rev-vdW-DF2//r2SCAN+rVV10 run on bare Cu(111) slab, (cyclopentadienyl)tris(dimethylamido)hafnium adsorbed on a full inhibitor layer of methanethiol (bound by MeSH → CH3S* + ½ H2; 6.1 per nm²), less one molecule per cell,, A = 1.48 nm² per cell (remark: not checked against measurements) finished: adsorption energy for molecular (undissociated) adsorption, negative if favorable = -0.77 eV